Computed values

the first intermediate in the aqueous cleavage of the Si-Si bond of SiHF2-SiH3 (a cluster model of silicon) by F⁻, 3 further explicit waters, etchant at 1 mol/L, associative path; at this point: adduct | ωB97M-V/SMD//B3LYP-D4 | Wiberg index of the scissile Si–Si bond to the leaving group: 0.92 | IAO atomic charge at the Si centre: 1.36 e | IAO charge q(Si) of the leaving atom: 0.28 e
short-circuited TiN(001)/wurtzite Al₀.₆₇Sc₀.₃₃N(0001)/TiN(001) capacitor, single-domain film of 8 cation layers, zigzag-chain ordering of the minority cation, abrupt interfaces, rocksalt TiN coherently strained to the film | LDA on r²SCAN+rVV10 geometries (remark: the same calculation in r2SCAN+rVV10 missed its lab check; the electrode is strained by up to 5.6%; a band edge is near the Fermi level in r2SCAN+rVV10, so carriers may spill into the film; includes any change in the interface's bonding) | Δφ_Bn on switching P from pointing toward the electrode to pointing away from it: 0.94 eV
aqueous Si-N scission with F⁻ as the etching species (Si(CH₃)₂(NH₂)-NHSiH₃ cluster for SiCN), 3 added explicit waters, c(etchant) = 1 mol/L, along the associative path | ωB97M-V/SMD//B3LYP-D4 (remark: this method missed its lab check; ωB97M-V's Si-N barriers are far below those from measured etch rates) | in vacuo electronic energy contribution to the free energy of activation at 25 °C: -20.6 kJ/mol | continuum solvation contribution to ΔG‡ at 25 °C: 47.4 kJ/mol | zero-point component ΔE_ZPE of the Gibbs activation energy at 25 °C: 6.9 kJ/mol | ΔH‡_thermal (25 °C, excl. ZPE): -6.6 kJ/mol | entropic contribution (−TΔS‡) to the Gibbs free energy of activation at 25 °C: 70.4 kJ/mol
amorphous In-Zn-O with In:Zn = 1:1, Zn atom (bonded to 5 O; to 4 O without the defect; 2.73 Å from the defect) at interstitial H (charge -1; as a hydroxyl; nearest metals Zn at 2.4 Å, Zn at 2.6 Å, Zn at 2.7 Å, Zn at 2.7 Å and Zn at 2.9 Å) | DFT-r2SCAN (remark: not checked against measurements; a learned potential made the glass; it may ionize in a larger cell; metals trap two of the electrons, and in HSE06 such forms are almost never as stable as charge +1; includes a lasting rearrangement of the glass; without the cell's charged background, about 0.2 eV higher per unit of positive charge; with the core hole its sign may differ) | Zn 1s binding energy shift without final-state effects, relative to the Zn average in the defect-free film: 0.04 eV | defect-induced initial-state shift in the Zn 1s binding energy of the same atom: -0.14 eV
Si(OCH₃)₄ + Si₂H₆ → SiH(OCH₃)₃ + CH₃OSiH₂SiH₃ (gas-phase ligand exchange) | transition-state theory with Eckart tunneling on r²SCAN-D4//ωB97X-D3(BJ) (remark: not checked against measurements) | log10 of the high-pressure-limit rate constant (cm³ molecule⁻¹ s⁻¹) at 100 °C: -30.6 | log10 of the high-pressure-limit rate constant (cm³ molecule⁻¹ s⁻¹) at 200 °C: -27.4 | log10 of the high-pressure-limit rate constant (cm³ molecule⁻¹ s⁻¹) at 300 °C: -25.2 | log10 of the high-pressure-limit rate constant (cm³ molecule⁻¹ s⁻¹) at 400 °C: -23.7
tetragonal (P42/nmc) ZrO2 with Si on 12.5% of the cation sites, with the dopants filling adjacent cation planes in turn, normal to the polar phase's a axis, stress-free, Zr28Si4O64 cell | DFT (LDA) (remark: the same calculation in r2SCAN+rVV10 missed its lab check; the tetragonal cell is distorted, and is tetragonal only on average) | ε_r^S (static, mean): 26.4 | minimum principal static dielectric constant (clamped, constant strain): 19.0 | intermediate principal value of the clamped static dielectric tensor: 29.5 | largest principal low-frequency dielectric constant, clamped (fixed strain): 30.8
the gas-phase dissociation Al(OEt) → Al + OEt | PBE0-D3(BJ)//ωB97X-D3(BJ) (remark: not checked against measurements; a structure keeps a stray imaginary mode) | bond cleavage energy at 0 K: 4.76 eV
NH₃(ads) → NH₂(ads) + H(ads) on Ru(0001) at a CH₂CHCHCH₂ precoverage of 2.0 nm⁻², in-plane cell area 1.02 nm² | rev-vdW-DF2 (remark: this method missed its lab check on clean surfaces' barriers) | E_TS − E_IS, with the adsorbed reactant as initial state: 1.06 eV | reverse barrier height, E_b,rev, from products at infinite separation on the surface: 1.44 eV | E_TS(covered) − E_TS(clean), both relative to the gas phase: 0.26 eV